Simulation summary

Q: What does HSE06 hybrid DFT give for Ba$_{2}$Cu$_{2}$AlF$_{11}$ (space group No. 145)?
A: The maximum magnitude of the atomic-sphere moment μ(Cu) is 0.81 μB.

Q: What does HSE06 hybrid DFT give for Ca$_{2}$RhO$_{4}$ (space group No. 65)?
A: The maximum magnitude of the atomic-sphere moment μ(Rh) is 0.60 μB.

Q: What does HSE06 hybrid DFT give for Fe3Am(BO3)4 (space group C2)?
A: The maximum magnitude of the atomic-sphere moment μ(Am) is 5.46 μB and the maximum magnitude of the atomic-sphere moment μ(Fe) is 4.06 μB.

Task: estimate the HSE06 hybrid DFT result for Cu3Mn2F12·12H2O (space group P-1).
Answer: maximum magnitude of the atomic-sphere moment μ(Mn) 3.29 μB and maximum magnitude of the atomic-sphere moment μ(Cu) 0.80 μB

Task: estimate the HSE06 hybrid DFT result for TlCrP$_{2}$O$_{7}$ (space group No. 14).
Answer: maximum magnitude of the atomic-sphere moment μ(Cr) 2.43 μB

Task: estimate the HSE06 hybrid DFT result for BaNiScS$_{3}$ (space group No. 63).
Answer: maximum magnitude of the atomic-sphere moment μ(Ni) 0.91 μB

Q: What does HSE06 hybrid DFT give for Cs$_{4}$MnSb$_{2}$Br$_{12}$ (space group No. 166)?
A: The maximum magnitude of the atomic-sphere moment μ(Mn) is 4.51 μB.

Task: estimate the HSE06 hybrid DFT result for Cs2MgMnF6 (space group R3m).
Answer: maximum magnitude of the atomic-sphere moment μ(Mn) 4.31 μB

Q: What does HSE06 hybrid DFT give for potassium manganese chloride (space group No. 62)?
A: The maximum magnitude of the atomic-sphere moment μ(Mn) is 4.45 μB.
Experiment gives it an ordered moment of 4.6 μB (α, for Mn).

Q: What does HSE06 hybrid DFT give for La$_{2}$FeAlO$_{6}$ (space group No. 148)?
A: The maximum magnitude of the atomic-sphere moment μ(Fe) is 4.03 μB and the maximum magnitude of the atomic-sphere moment μ(O) is 0.10 μB.

Q: What does HSE06 hybrid DFT give for PbMnBr$_{6}$ (space group No. 162)?
A: The maximum magnitude of the atomic-sphere moment μ(Mn) is 3.59 μB.

Task: estimate the HSE06 hybrid DFT result for CsPtNpO$_{6}$ (space group No. 74).
Answer: maximum magnitude of the atomic-sphere moment μ(Np) 1.01 μB, maximum magnitude of the atomic-sphere moment μ(O) 0.52 μB and maximum magnitude of the atomic-sphere moment μ(Pt) 0.22 μB

Q: What does HSE06 hybrid DFT give for Na$_{2}$CoGeO$_{4}$ (space group No. 31)?
A: The maximum magnitude of the atomic-sphere moment μ(Co) is 2.51 μB.
As measured, Na2CoGeO4 (phase not stated) has an ordered moment of 3 μB (for Co, 1.2 K).

Q: What does HSE06 hybrid DFT give for La4RhO7 (space group C2/m)?
A: The maximum magnitude of the atomic-sphere moment μ(Rh) is 0.64 μB.

Q: What does HSE06 hybrid DFT give for Sr$_{2}$ZrVO$_{6}$ (space group No. 14)?
A: The maximum magnitude of the atomic-sphere moment μ(V) is 0.79 μB.

Q: What does HSE06 hybrid DFT give for NaLiCoO$_{3}$ (space group No. 15)?
A: The maximum magnitude of the atomic-sphere moment μ(Co) is 2.14 μB and the maximum magnitude of the atomic-sphere moment μ(O) is 0.35 μB.